Within DFT (PBEsol), PdF2-type NiF2 (space group No. 205) (tetrahedral magnetic structure) is found to have a calculated direct gap Eg,dir of 0.896 eV. When NiF2 (P42/mnm) is measured, the band gap is 9.0 eV.
YCoOsGe2 (space group No. 119) was studied in RPA@r2SCAN, where its formation energy from the elements equals -0.50 eV/atom.
Ta2Nb2SiC2 (space group No. 160) ((0001) biaxial strain, ε = -1.2%) was studied in PET-OMat-S (machine-learned potential), where its atomic volume equals 14.0 Å³ per atom.
Within PET-OMat-S (machine-learned potential), CsTaBr6 (space group No. 12) is found to have a lowest Γ-point phonon frequency excluding acoustic modes (imaginary reported as negative) of 19.00 cm^-1.
Within DFT (r2SCAN), CdI2-type SiS2 (external pressure of 8 GPa) is found to have a directionally averaged hole effective mass (harmonic mean) of 0.478 m₀.
RuIr4Ni5 (space group No. 156) was studied in TM, where its net magnetic moment μ equals 0.26 μ_B/atom.
Within vdW-DF3-opt2, SrY4S5 (space group No. 166) (same cell size and shape as SrY4Se5) (remark: doubtful: the k-mesh, or the interpolation on it, may be too coarse) is found to have an electronic DOS in a window of about ±0.2 eV centered on the Fermi energy of 0.381 states/eV per atom.
RePd5Pb (space group No. 123) was studied in PET-OMat-S (machine-learned potential) (remark: without LO-TO splitting), where its ω_max(Γ) equals 214 cm^-1.
LuScH4F2 (space group No. 139) (same cell size and shape as LuAlH4F2) was studied in hybrid DFT (HSE06), where its conduction-band effective mass equals 0.65 m₀.
InGa4AlN6 (space group No. 25) was studied in PET-MAD-S 1.6 (machine-learned potential), where its atomic volume equals 11.8 Å³ per atom.
Within PET-OMat-S (machine-learned potential), Ta2VWN4 (space group No. 156) ((0001) biaxial strain, ε = -1.2%) is found to have an atomic volume of 10.0 Å³ per atom.
Within DFT (PBEsol), Cu2FeAlO4 (space group No. 164) is found to have a net magnetic moment μ of 0.12 μ_B/atom.